Calculated properties

1. ordered Mg0.25Cd0.5Zn0.25Te (No. 6), zinc-site aluminum, 1 out of 4: HSE (remark: doubtful) net spin moment of the cell 0.000 μB, largest spin moment on one atom 0.000 μB
2. IrNi2AgO6 (R3), F substituting for O (4-fold site), 1 in 24: DFT-LDA density of states within about 0.4 eV of the Fermi level 0.738 states/eV per atom, spin polarisation near the Fermi level -9.97 %, net spin moment of the cell 3.861 μB, largest spin moment on one atom 1.028 μB
3. ordered InP0.75Sb0.25 (No. 1), antimony-site germanium (site 1 of 2), 1 out of 4: GGA-PBEsol (remark: doubtful) substitution energy 0.38 eV
4. Mg2Cd3S4Te (R3m), (11-20) surface, 8.3 Å film: HISS (remark: doubtful: it includes the strain energy of another functional's geometry) surface energy 0.41 J/m2
5. (001)-oriented WSTe surface (No. 216), 15.2 Å thick film: HSE work function 4.81 eV
6. CrMn2Si (No. 123): PBEsol+DMFT largest lasting moment of a d shell in the paramagnet 0.227 μB, largest instantaneous moment of a d shell 1.903 μB, mass enhancement of the quasiparticles 1.335
7. Bi2Sb4SeTe8 (C2/m), sheet, 2 layers: HSE06+D3(BJ) calculated smallest direct gap 0.785 eV, hole mass (harmonic mean over directions) 0.634 m_e
8. indium vanadate (InVO4), (001) thin film, with a thickness of about 7 Å: HSE calculated band gap 2.98 eV
9. ScIn3S6 (No. 146), indium-site titanium (site 1 of 3), 1 out of 12: PBEsol+SOC (remark: doubtful: the moment doesn't fit the electron count, so bands are partly filled on this k-mesh) net spin moment of the cell 0.747 μB, largest spin moment on one atom 0.499 μB, largest orbital moment on one atom, in size 0.044 μB
10. ordered Sn0.4Ge0.6 (No. 80), neutral germanium vacancy (next to 2 Ge and 2 Sn), Sn-rich environment, 30 atoms per supercell: HSE (remark: doubtful: it includes the strain energy of another functional's geometry) formation energy 2.11 eV
11. (111)-oriented Mg3Ga surface (No. 221), 12.4 Å thick film: r²SCAN calculated band gap 0.00 eV
12. (110)-oriented Rh8Co surface (No. 139), 11.3 Å thick film: HSE (remark: not the ground state) density of states within about 0.2 eV of the Fermi level 0.648 states/eV per atom, spin polarisation near the Fermi level -43.95 %, largest spin moment on one atom 2.364 μB
13. In2SnTeO8 (No. 65): MACE-MPA-0 (machine-learned potential) lowest optical phonon at the zone centre (negative if imaginary) 97.59 cm⁻¹
14. (110)-oriented Co2Pd2Ni surface (No. 107), 7.4 Å thick film: HSEsol calculated band gap 0.00 eV
15. Ru3CuAl8 (No. 71): AM05 (remark: doubtful: it includes the strain energy of another functional's geometry) formation energy -0.50 eV/atom
16. K2UBr6 (Fm-3m): PBEsol+U+SOC magnetic moment 0.17 μB/atom
17. (110)-oriented Al2SbBi surface (No. 122), 4.4 Å thick film: GGA-PBEsol surface energy 0.47 J/m2
18. Ta5VN10 (No. 38): MACE-MPA-0 (machine-learned potential) volume 12.6 Å³/atom
19. HfSn4S2Se8 (No. 156), sulfur-site phosphorus (site 2 of 2), 12.5% P doping: CAM-B3LYP calculated gap between filled and empty levels 2.483 eV, net spin moment of the cell 1 μB, largest spin moment on one atom 0.496 μB
20. Nb6FeRu (Pm-3): OFR2 volume 16.3 Å³/atom
21. ordered In0.25Ga0.5Al0.25Sb (No. 5), indium-site cadmium, 1 out of 6: PBEsol+D3 calculated gap between filled and empty levels 0.000 eV
22. Ba3Ta4O12 (No. 229), oxygen-site sulfur, 4.17% S doping: GGA-PBEsol density of states within about 0.4 eV of the Fermi level 0.181 states/eV per atom
23. ScNi2Si (No. 194), neutral nickel-on-silicon antisite, vs. pure elements, 32 atoms/cell: r²SCAN+rVV10 formation energy 2.45 eV
24. rhenium ditelluride (ReTe2), (001) thin film, with a thickness of about 13 Å: GGA-PBEsol density of states within about 0.2 eV of the Fermi level 0.603 states/eV per atom
25. MnFeCo3Ni2Pd (No. 2): DFT-LDA calculated band gap 0.00 eV
26. Ti12CuNi3 (No. 139): r²SCAN density of states within about 0.4 eV of the Fermi level 1.130 states/eV per atom, energy of mixing from Ti3Cu and Ti3Ni in the P4/mmm structure 8.395 meV/atom
27. BaRh2Sb (No. 166), antimony-site lead, 1 out of 8: rev-vdW-DF2 (remark: doubtful: it includes the strain energy of another functional's geometry) substitution energy 1.11 eV
28. CaYAuSn (No. 216), calcium-site zirconium, 12.5% Zr doping: GGA-PBEsol density of states within about 0.4 eV of the Fermi level 0.469 states/eV per atom
29. SrPd2Sb2 (P4/nmm), (100) surface, 9.3 Å film: optB88-vdW calculated band gap 0.00 eV [expt.: bulk SrPd2Sb2 (CaBe2Ge2 type, P4/nmm): band gap 0 eV (a metal, no gap)]
30. TiCoAl2, (11-20) thin film, approximately 8 Å thick, indexed in the ordered unit cell, with Ga on the outermost Al sites: r²SCAN (remark: doubtful: the run may have ended in a false, metastable or unconverged electronic or spin state) magnetic moment 0.54 μB/atom
31. Al4Hf2ZrC6 (No. 160): HSE03 density of states within about 0.4 eV of the Fermi level 0.097 states/eV per atom
32. Ca2Pt3PdSi4 (C222): HSE density of states within about 0.4 eV of the Fermi level 0.355 states/eV per atom